First-principles data

We ran DFT-LDA on rock-salt lead selenide in Fm3̄m (+1.6% strain applied along the [110] axis) and found that its energy relative to the unstrained cell is 0.949 meV/atom and its uniaxial stress, positive in tension is 0.855 GPa. When WMoS₂Se₂ in P6̄m2 (-3% (0001) biaxial strain) is calculated with MACE-MPA-0+D3(BJ) (machine-learned potential), the energy relative to the unstrained cell is 29.44 meV/atom and the mean in-plane stress, positive in tension is -8.683 GPa. We ran DFT (PBE) on rock-salt sodium bromide (-1.5% (111) biaxial strain) and found that its energy relative to the unstrained cell is 1.805 meV/atom and its mean in-plane stress, positive in tension is -0.555 GPa. We ran MACE-MPA-0 (machine-learned potential) on Pb₂SSe in P4/mmm (+2% strain applied along the [001] axis) and found that its energy relative to the unstrained cell is 3.305 meV/atom and its uniaxial stress, positive in tension is 1.766 GPa.